Calculated properties

compound & symmetry & case & functional & remark & result \\
\hline
orthorhombic HfVSe$_{4}$ & #65 & - & HSE06 & - & largest spin moment on one atom 1.785 μB \\
rhombohedral Mn$_{2}$Te$_{3}$ & #148 & - & HSE06 & - & largest spin moment on one atom 3.865 μB \\
rhombohedral Ni$_{3}$SeO$_{6}$ & #146 & - & LDA & not the ground state & largest spin moment on one atom 1.511 μB \\
M′-type NdTaO$_{4}$ & - & under biaxial strain of +2% in the (010) plane, other dimensions fixed & PBEsol & - & largest spin moment on one atom 2.820 μB; mean in-plane stress, positive in tension 7.545 GPa \\